Computed values

Q: What does rev-vdW-DF2 give for tetragonal Ca2CoO2Cl2 (space group I4/mmm, no. 139)?
A: The formation energy is -2.3 eV/atom.

Task: estimate the PET-OMat-S+D3(BJ) (machine-learned potential) result for trigonal Sn4GeS4Se6 (space group P3m1, no. 156).
Answer: formation energy -0.4 eV/atom